DFT results

Q: What does r2SCAN meta-GGA give for Al2GaAu8 [C2/m]?
A: The Im ε_inter at ħω = 0.5 eV is 77, the Im ε_inter at ħω = 0.75 eV is 51, the Im ε_inter at ħω = 1 eV is 49, the Im ε_inter at ħω = 1.25 eV is 45, the Im ε_inter at ħω = 1.5 eV is 30 and the Im ε_inter at ħω = 2 eV is 22.

Task: estimate the r2SCAN meta-GGA result for In3ZnLa4 [P4/mmm].
Answer: Im ε_inter at ħω = 0.5 eV 32, Im ε_inter at ħω = 0.75 eV 37, Im ε_inter at ħω = 1 eV 37, Im ε_inter at ħω = 1.25 eV 33, Im ε_inter at ħω = 1.5 eV 32 and Im ε_inter at ħω = 2 eV 25

Q: What does r2SCAN meta-GGA give for ZrFe4Sn [F-43m]?
A: The Im ε_inter at ħω = 3 eV is 16 and the Im ε_inter at ħω = 5 eV is 9.5.

Task: estimate the r2SCAN meta-GGA result for VWAl [Cmcm].
Answer: Im ε_inter at ħω = 3 eV 19 and Im ε_inter at ħω = 5 eV 13

Task: estimate the r2SCAN meta-GGA result for Ga4AuMg5 [P4/mmm].
Answer: Im ε_inter at ħω = 0.5 eV 138, Im ε_inter at ħω = 0.75 eV 44, Im ε_inter at ħω = 1 eV 20, Im ε_inter at ħω = 1.25 eV 9.9, Im ε_inter at ħω = 1.5 eV 9.3 and Im ε_inter at ħω = 2 eV 4.7

Task: estimate the r2SCAN meta-GGA result for Nb6InTe3Se5 [P-6].
Answer: Im ε_inter at ħω = 0.5 eV 0.99, Im ε_inter at ħω = 0.75 eV 2.2, Im ε_inter at ħω = 1 eV 12, Im ε_inter at ħω = 1.25 eV 15, Im ε_inter at ħω = 1.5 eV 14 and Im ε_inter at ħω = 2 eV 16

Task: estimate the r2SCAN meta-GGA result for GaCa2Ge [P21/m].
Answer: Im ε_inter at ħω = 3 eV 13 and Im ε_inter at ħω = 5 eV 6.4

Task: estimate the r2SCAN meta-GGA result for Mg8RuGa2 [C2/m].
Answer: Im ε_inter at ħω = 3 eV 15 and Im ε_inter at ħω = 5 eV 2.9

Task: estimate the r2SCAN meta-GGA result for Pt4Pd2Ca2P [I4/mmm].
Answer: Im ε_inter at ħω = 3 eV 11 and Im ε_inter at ħω = 5 eV 6.4

Task: estimate the r2SCAN meta-GGA result for Au4Cu3Ni [Pmmm].
Answer: Im ε_inter at ħω = 3 eV 7.9 and Im ε_inter at ħω = 5 eV 5.1

Q: What does r2SCAN meta-GGA give for TiIn3Sc3S8 [R-3m]?
A: The Im ε_inter at ħω = 0.5 eV is 0.54, the Im ε_inter at ħω = 0.75 eV is 0.94, the Im ε_inter at ħω = 1 eV is 2.6, the Im ε_inter at ħω = 1.25 eV is 4.1, the Im ε_inter at ħω = 1.5 eV is 6.4 and the Im ε_inter at ħω = 2 eV is 6.4.

Q: What does r2SCAN meta-GGA give for Ta2Sr3O2N4 [I4/mmm]?
A: The Im ε_inter at ħω = 0.5 eV is 0.12, the Im ε_inter at ħω = 0.75 eV is 0.09, the Im ε_inter at ħω = 1 eV is 0.09, the Im ε_inter at ħω = 1.25 eV is 0.70, the Im ε_inter at ħω = 1.5 eV is 3.6 and the Im ε_inter at ħω = 2 eV is 2.5.

Q: What does r2SCAN meta-GGA give for SnAg5Pd6 [P2/m]?
A: The Im ε_inter at ħω = 3 eV is 8.8 and the Im ε_inter at ħω = 5 eV is 4.7.

Task: estimate the r2SCAN meta-GGA result for W4Nb [C2/m].
Answer: Im ε_inter at ħω = 0.5 eV 24, Im ε_inter at ħω = 0.75 eV 22, Im ε_inter at ħω = 1 eV 36, Im ε_inter at ħω = 1.25 eV 34, Im ε_inter at ħω = 1.5 eV 30 and Im ε_inter at ħω = 2 eV 23

Task: estimate the r2SCAN meta-GGA result for Pd3TiSc2 [Cmmm].
Answer: Im ε_inter at ħω = 3 eV 8.2 and Im ε_inter at ħω = 5 eV 12

Task: estimate the r2SCAN meta-GGA result for Au4Mg2CaSr [R-3m].
Answer: Im ε_inter at ħω = 3 eV 3.9 and Im ε_inter at ħω = 5 eV 4.3